Computed values

crystal; case; method; closest bonding distance of adsorbate N to surface Ir [angstrom]
N₂H₄ adsorbed on the bare (111) facet of Ir; coverage 0.98 per nm², intact; vdW-DF2; 2.25